DFT results

* hydroxylated α-Al2O3(0001), with 15.3 bridging OH per nm², C atom (in C4H10AlO4; bonded to 3 H and O) of the adsorbed product of the step O-AlMe(OiPr)* + O3 → O-Al(OiPr)(OOOMe)* (earlier: AlMe2(OiPr) monomer binds at O-H and loses Me as CH4), coverage 0.73 per nm²: PBEsol ΔSCF on r²SCAN+rVV10 geometries (remark: not checked against measurements; the product may have lower forms) C 1s photoelectron binding-energy shift ΔE<sub>b</sub>, taking C bonded to 3 H and Al in gaseous Me2Al(O-i-Pr) as zero 1.22 eV
* SiO<sub>2</sub> on the {0001} faces of 4H-SiC (structural model 4), C atom (bonded to 1 P at 1.80 Å and 3 Si at 1.90 to 1.96 Å; bonded to the added P; 1.3 Å into the 4H-SiC from the interface at the Si face (0001) of 4H-SiC) at a C dangling bond (backed by three C, a C on a Si site of the top layer) with P in place of the C (charge +1; spin moment 1 μB; 0.8 Å into the 4H-SiC from the interface at the Si face (0001) of 4H-SiC) in a stack: HSE06 ΔSCF (remark: atoms' shifts narrowly missed their lab check; one small model of the interface; the mean of any spin-split line) ΔE<sub>B</sub>(C 1s) relative to the same atom in the defect-free system 0.72 eV
* F-terminated amorphous SiO<sub>2</sub> (4.1 F nm⁻²), C atom (bonded to H and 2 C; one of 3 alike) of intact adsorbed pyridine, adsorption density 0.69 nm⁻²: HSE06 ΔSCF on r²SCAN+rVV10 geometries (remark: not checked against measurements; one small patch, and a learned potential made the glass; the surface is metastable, as it has a lower form) C 1s XPS binding-energy shift relative to C bonded to H and 2 C in pyridine vapour, averaged over 3 such atoms 0.84 eV
* fluorinated (001)-oriented m-HfO<sub>2</sub> slab with 7.6 bridge-bonded F atoms per nm², C atom (in C6H15O3Si; bonded to 3 H and C; one of 3 alike) of reacted Si(OEt)4 (split into C6H15O3Si (on Hf and O) and C2H5O (on Hf)), adsorption density 0.95 nm⁻²: PBEsol ΔSCF on r²SCAN+rVV10 geometries (remark: not checked against measurements; one of several forms of this termination; the surface is metastable, as it has a lower form; other products may be lower) C 1s chemical shift with respect to C bonded to 3 H and C in tetraethoxysilane vapor 0.31 eV
* clean W(110) surface, C atom (in CO; bonded to O, and to 3 W of the surface) of reacted COS (split into CO (on W) and S (on W)), adsorption density 0.88 nm⁻²: RPBE ΔSCF on r²SCAN+rVV10 geometries (remark: not checked against measurements; other products may be lower) C 1s BE shift (adsorbate-free surface WF added, ref. C bound to O and S in COS gas) -5.73 eV
* clean Ru(0001) surface, C atom (in C2H6N; bonded to 3 H and N; one of 2 alike) of the adsorbed product of the step SiMe3(NMe2) → SiMe3* + NMe2*, adsorption density 0.99 nm⁻²: RPBE ΔSCF on r²SCAN+rVV10 geometries (remark: not checked against measurements; the product may have lower forms) core-level C 1s binding-energy shift (relative to C bonded to 3 H and N in gaseous SiMe3(NMe2), after adding the adsorbate-free surface's work function) -0.97 eV
* bare β-Si3N4(0001), C atom (bonded to 3 H and C) of intact adsorbed Pt(MeCp)Me3, coverage 0.67 per nm²: r²SCAN ΔSCF on r²SCAN+rVV10 geometries (remark: not checked against measurements; the surface is metastable, as it has a lower form; partly dissociated, with a bond stretched by over 18%; at best metastable, as a reacted form is lower) core-level C 1s binding-energy shift (relative to C bonded to 3 H and C in gaseous Pt(MeCp)Me3) 0.35 eV, initial-state part of the C 1s shift (relative to C bonded to 3 H and C in gaseous Pt(MeCp)Me3) 1.18 eV, final-state (screening) part of the C 1s shift (relative to C bonded to 3 H and C in gaseous Pt(MeCp)Me3) -0.83 eV
* a-InGaZnO<sub>4</sub> with OH coverage of 6.9 nm⁻², C atom (in a molecule with no bond to the surface; bonded to H, 2 C and Ru; one of 10 alike) of intact adsorbed RuCp2, adsorption density 0.86 nm⁻²: HSE06 ΔSCF on r²SCAN+rVV10 geometries (remark: not checked against measurements; one small patch, and a learned potential made the glass; the surface is metastable, as it has a lower form) core-level C 1s binding-energy shift (relative to C bonded to H, 2 C and Ru in gaseous RuCp2) -0.46 eV